{"compound": "InGaZnO4 in the amorphous phase", "system": "O atom (bonded to 4 In; 3.21 Å from the defect) at an O vacancy holding one H (charge +1; as H on metal; the missing O was bonded to 1 In and 2 Zn; nearest metals Zn at 2.0 Å, In at 2.1 Å, Zn at 2.3 Å, Ga at 2.8 Å and Ga at 3.0 Å)", "method": "DFT-r2SCAN", "remark": "such values missed their lab check; a learned potential made the glass", "¹⁷O quadrupolar coupling constant C_Q [MHz]": 3.94, "EFG asymmetry parameter η": 0.40}